DFT results

CaLaPd4Si4 [P4/mmm]
functional: r2SCAN meta-GGA
unscreened plasma energy of the conduction electrons: 4.80 eV
lowest unscreened intraband plasma energy over electric-field directions: 4.54 eV
lowest plasmon excitation energy: 14.72 eV
plasmonic quality factor −ε1/ε2 at 633 nm: 0.79
total solar absorptance of an opaque surface: 38 %
visible light transmittance of a 10 nm film: 49 %

orthorhombic Hg2AgAc3 [No. 65]
functional: r2SCAN meta-GGA
average volume per atom: 32.1 A^3/atom